First-principles data

Ti2GaN MAX phase | LDA | density of states within about 0.2 eV of the Fermi level 0.417 states/eV per atom